Computed values

| Formula | Space group | Case | Method | Result |
|---|---|---|---|---|
| rhombohedral HfV3C3Si | R3m | - | mBEEF | density of electronic states g(E) within roughly 0.2 eV on either side of the Fermi level 0.628 states/eV per atom |
| tetragonal PbMgS2 | I-42d | - | HSE | calculated electronic band gap 1.82 eV |
| cubic Sn3P4 | P-43m | biaxially strained by -0.8% in the (111) plane | r²SCAN | calculated smallest direct gap 1.121 eV |
| rhombohedral SnNS3 | R-3 | - | DFT-LDA | density of electronic states g(E) within roughly 0.2 eV on either side of the Fermi level 0.252 states/eV per atom |